Simulation summary

Sn2Si4C3Ge3 (Pmm2), Al substituting for Si (next to 4 Ge), 1 in 8 | PBEsol | density of states within about 0.4 eV of the Fermi level: 0.119 states/eV per atom
Pt3CuAl8 (Cmmm, no. 65) | PBE | density of states within about 0.4 eV of the Fermi level: 0.369 states/eV per atom
Pt3In7 (Im-3m, no. 229) | PBEsol (remark: doubtful) | density of states within about 0.4 eV of the Fermi level: 0.278 states/eV per atom
AuCuSn2 (P3m1, no. 156) | SCAN | density of states within about 0.4 eV of the Fermi level: 0.307 states/eV per atom